InGaAl2P4 (P-42m) / PET-OMAD-S (machine-learned potential) (remark: without LO-TO splitting) / highest optical phonon frequency at Γ 417 cm-1
Hg1 O2 Sr1 (R-3m) / DFT-PBEsol / Voigt–Reuss–Hill shear modulus 14.34 GPa / Young's modulus (Voigt–Reuss–Hill average) 39.95 GPa / stiffness matrix element C11 77.10 GPa / stiffness matrix element C12 34.18 GPa / stiffness matrix element C13 50.84 GPa